First-principles data

r²SCAN predicts that tetragonal NiCu5In2 (P4/mmm, No. 123) has a nearest neighbours (Cu–Cu) of 2.67 Å, a nearest neighbours (Cu–In) of 2.67 Å and a nearest neighbours (Ni–In) of 2.67 Å.